formula & symmetry & functional & result \\
\hline
Sb$_{2}$AsS$_{2}$ & C2/m & rVV10 & density of states within about 0.4 eV of the Fermi level 0.041 states/eV per atom \\
Sr2Ir3CuGa4 & P-4m2 & HSE06 & density of states within about 0.4 eV of the Fermi level 0.368 states/eV per atom \\
In3Se2S2 & R3m & r2SCAN+D3(BJ)-ATM+SOC & density of states within about 0.4 eV of the Fermi level 0.328 states/eV per atom \\
Mo$_{8}$CP$_{3}$ & P422 & HSE06 & density of states within about 0.4 eV of the Fermi level 0.551 states/eV per atom; energy of mixing from Mo2P and Mo2C in the I4/mcm structure 47.22 meV/atom \\